r2SCAN+rVV10 predicts that a Cl atom (in Cl2Si; bonded to Si; one of 2 alike) of reacted SiH2Cl2 (split into Cl2Si (on Pt) and 2 × H (on Pt)) on clean Pt(111) surface (θ = 0.94 nm⁻²) (remark: other products may be lower) has an internuclear distance of the chlorine-silicon bond of 2.05 Å and a vertical position with respect to the top non-H surface atom prior to adsorption of 3.2 Å.

r2SCAN+rVV10 gives a Cl atom (bonded to Si, and to Zn of the surface) of intact adsorbed SiMe3Cl on bare zinc-blende ZnS(110) (coverage 0.82 per nm²) an internuclear distance of the chlorine-silicon bond of 2.13 Å, a Cl–Zn bond length to the surface of 2.55 Å and a vertical position with respect to the top non-H surface atom prior to adsorption of 1.7 Å.